DFT results

Formula, Symmetry, Case, lab value, Functional, Remark, Result
3R-CuLaO2, -, -, -, r2SCAN, -, static dielectric constant κ 12.3
B3AsP2, R3m, -, -, HSE06, -, computed E_g^dir 3.53 eV
Pb2CrS2Br2, I4/mmm, -, -, "r2SCAN+rVV10, averaged at 300 K", -, avg. m_h* 1.84 m0
TlNa2As, No. 225, -, -, r2SCAN, without LO-TO splitting, highest-frequency Γ mode without LO–TO splitting 174 cm^-1
ScAg2Al, Fm-3m, -, -, "phonons alone in PBEsol, at 300 K", -, electron mean free path at 300 K 8.2 nm
Pd2YLiAs2, No. 194, -, -, linear response in PBEsol, -, electron-phonon coupling constant λ 0.62
La3Sb2Te, Immm, -, -, r2SCAN+rVV10, -, mean atomic volume 34.4 Å^3/atom
ULiSiO5, No. 39, -, -, r2SCAN, -, maximum local magnetic moment 0.89 μ_B; volume magnetization μ_0M 0.00 T; ferromagnetic stabilization energy relative to the lowest competing magnetic order -7 meV per magnetic atom
HfKF5, No. 64, -, -, HSE06, -, computed band gap E_g 9.11 eV
YOTeI, No. 129, -, -, r2SCAN+rVV10, -, volumetric mass density 5.60 g/cc; E_hull (compound itself excluded from the hull) 38 meV/atom; cohesive energy E_c 5.03 eV/atom; electronic density of states at the Fermi level N(E_F) 0.08 per eV per atom
PbS, I41/amd, -, PbS (Fm-3m): formation enthalpy -100.4 kJ/mol (298 K), r2SCAN+rVV10, -, ΔE_f -0.65 eV/atom
Hf3CuAu2Al3, P-62m, element: Au, -, "PBEsol, harmonic", -, PBEsol rms displacement of Au along one axis at 298 K 0.068 Å
Zn2Mo, No. 227, -, -, r2SCAN, -, total magnetic moment per atom 0.00 Bohr magnetons per atom
PdNa2P2O7, No. 2, spin-unpolarized, -, r2SCAN+rVV10, -, volumetric mass density 3.31 g/cc; cohesive energy E_c 4.90 eV/atom
Y2AlSi3, P-6m2, -, -, r2SCAN, -, volumetric mass density 4.06 g/cc; cohesive energy E_c 4.90 eV/atom; electronic density of states at the Fermi level N(E_F) 0.522 per eV per atom
half-Heusler SnPtZr, -, -, -, r2SCAN+rVV10, -, volumetric mass density 10.47 g/cc; E_hull (compound itself excluded from the hull) -252 meV/atom; cohesive energy E_c 6.34 eV/atom
CsAcGeTe4, P21, -, -, r2SCAN+rVV10, -, ΔE_f -1.08 eV/atom
Na5KAs2, No. 166, -, -, HSE06, -, computed E_g^dir 1.03 eV
NiLaSb, No. 194, compare: mixture, -, LDA against the same mixture, -, energy above the competing phase assemblage in the local-density approximation -48 meV/atom
Al5Ti2Li, No. 123, -, -, r2SCAN, -, ΔE_f -0.37 eV/atom
RhTeBr, No. 12, -, -, r2SCAN+rVV10, -, ΔE_f -0.54 eV/atom
TiLi2TeO6, No. 146, -, -, r2SCAN, -, ε_∞ (r2SCAN) 4.72
Ir2RuNi, No. 139, -, -, PBEsol, -, volumetric mass density 17.31 g/cc; electronic density of states at the Fermi level N(E_F) 1.14 per eV per atom
CuAlTeSe, Pmm2, "temperature: 300, carriers: holes, doping: 19", -, AMSET in r2SCAN with spin-orbit coupling, -, "AMSET hole drift mobility at T = 300 K 143 cm²/(V s); p-type Seebeck coefficient S (10¹⁹ cm⁻³, 300 K, AMSET) 300 μV K⁻¹; peak thermoelectric power factor (PF) for holes calculated with AMSET at 300 K 19.1 μW/(cm K²)"
BaAu2GeSe4, I222, -, -, r2SCAN+rVV10, -, effective hole mass m_h* along the direction of largest mass 1.65 m0; separation ΔE between the top valence band and the next lower band at the hole band edge 1.25 eV; smallest vertical gap to the next band up among states near the conduction band edge 1.56 eV; minimum VB1–VB2 splitting over states near the VBM 1.17 eV; maximum electron or hole effective mass over all directions 1.65 m0
BiSbTeS2, R-3m, -, -, r2SCAN+rVV10, without LO-TO splitting, highest-frequency Γ mode without LO–TO splitting 253 cm^-1
Ba3Na2Po2F4, No. 139, -, -, r2SCAN+rVV10, -, mean atomic volume 25.8 Å^3/atom
Cs2TiNiH6, P4/mmm, -, -, r2SCAN+rVV10, the magnetic order is undecided, maximum local magnetic moment 0.55 μ_B; volume magnetization μ_0M 0.10 T; magnitude of the spin polarization at the Fermi level 16 %; ferromagnetic stabilization energy relative to the lowest competing magnetic order 0.0 meV per magnetic atom
CuAsP, P21/c, -, -, r2SCAN, without LO-TO splitting, highest-frequency Γ mode without LO–TO splitting 472 cm^-1
LiSbS2, No. 92, -, -, r2SCAN+rVV10, -, mean atomic volume 20.5 Å^3/atom
Au3Ca5, No. 140, -, -, r2SCAN, -, flat-surface absorptance averaged over the solar spectrum 30 %; negative of the ratio of the real to the imaginary part of the permittivity at 633 nm 1.06; reflectance R at λ = 633 nm 71 %; light transmittance τ_v of a layer of thickness 10 nm under daylight illumination 44 %; 633 nm reflectivity contrast between light polarizations 5 points; ratio of the second-largest to the largest principal plasma energy 1
LuReB4, Cmmm, -, -, PBEsol, -, volumetric mass density 11.36 g/cc; electronic density of states at the Fermi level N(E_F) 0.31 per eV per atom